First-principles data

Zr5Pt in No. 65 by DFT-r2SCAN -> Fermi-level density of states g(E_F) in the presence of SOC 0.86 per eV per atom, atomization energy per atom with SOC 5.85 eV atom⁻¹